Calculations on Hf2ZrTi7Zn10 (space group I4mm) with PET-OMat-S (machine-learned potential) yield a volume of 16.4 Å³ per atom. Calculations on MgYAu2 (space group P4/mmm) with MS0 yield a volume of 20.0 Å³ per atom. With HSE06 hybrid DFT, we obtain for Ta2NbMo9 (space group Immm) a volume of 15.9 Å³ per atom. Calculations on Mn3C (space group Pnma) with MACE-MPA-0 (machine-learned potential) yield a volume of 9.2 Å³ per atom. Calculations on ZrNbFe3Co (space group R3m) with PET-OMat-S (machine-learned potential) (remark: not the ground state) yield a volume of 13.7 Å³ per atom. With DFT (PBEsol), we obtain for CoCu3In6 (space group P3m1) a volume of 18.2 Å³ per atom. With DFT (PBEsol), we obtain for Nb5Co4Ru2Pt (space group Imm2) a volume of 14.1 Å³ per atom. With DFT (PBEsol), we obtain for MnFe2PdCo2 (space group P2/m) a volume of 12.1 Å³ per atom. With rev-vdW-DF2, we obtain for VSe2H (space group R3m) a volume of 15.0 Å³ per atom. With r2SCAN meta-GGA, we obtain for Al2TaNbO8 (space group Cm) a volume of 11.8 Å³ per atom. Calculations on Cd4HgSe2Te3 (space group R3m) with r2SCAN meta-GGA yield a volume of 32.7 Å³ per atom. Calculations on Hf4NbMoC2N4 (space group P1) with DFT (PBEsol) yield a volume of 11.2 Å³ per atom. Calculations on CuPtCo2O4 (space group P2/m) with r2SCAN meta-GGA yield a volume of 10.0 Å³ per atom. Calculations on Cu4Si2Se5S (space group Cm) with DFT (PBEsol) yield a volume of 19.8 Å³ per atom. Calculations on InAl8 (space group I4/mmm) with r2SCAN+SOC yield a volume of 17.0 Å³ per atom. With r2SCAN meta-GGA, we obtain for LiBaP (space group P6_3/mmc) a volume of 25.6 Å³ per atom.